{"compound": "Pt (platinum)", "space_group": "#225", "system": "shear plane (110), shear direction [001], remaining stresses zero", "method": "r2SCAN", "remark": "a lower, probably false magnetic state was set aside", "d(Pt–Pt) (most elongated Pt–Pt bond, shear strain γ = 0%) [Å]": 2.786, "d(Pt–Pt) (most elongated Pt–Pt bond, shear strain γ = 1.4%) [Å]": 2.800, "d(Pt–Pt) (most elongated Pt–Pt bond, shear strain γ = 3.5%) [Å]": 2.824}